DFT results

Task: estimate the DFT-r2SCAN result for LaMgGa(11-21) surface in P-62m (remark: on the LaGa side of (11−21), N next to La, H to La and Mg).
Answer: r2SCAN dissociative adsorption energy of NH3 (adjacent fragments) -1.94 eV

Q: What does DFT-r2SCAN give for LaSn2(0 1 0) surface in Cmmm?
A: The surface energy γ is 0.71 J m⁻².

Q: What does DFT-r2SCAN give for Sm3Ni6Ga2 in Im-3m (remark: 4f moments left out)?
A: The magnetic moment is 0.00 μB per atom.

Q: What does r2SCAN+rVV10 give for FeAsTe in P21/c?
A: The atomic volume is 17.7 Å³ per atom.

Q: What does DFT-r2SCAN give for KAu2Cd3 in P6/mmm?
A: The enthalpy of formation is -0.25 eV/atom.

Q: What does HSE06+D3 give for Bi4As2S3 in P-3m1?
A: The atomic volume is 25.0 Å³ per atom.

Task: estimate the r2SCAN+rVV10 result for CrTiBr6 in P-31c.
Answer: atomic volume 27.6 Å³ per atom

Task: estimate the a hydrogen-like model (on r2SCAN's band mass) result for Ag in an interstitial position (Ag_{i}) in Cu2CdSnSe2S2 in C2 (remark: a hydrogen-like estimate).
Answer: EC − ED 0.01 eV and min(ET − EV, EC − ET) for the deepest defect level 0.01 eV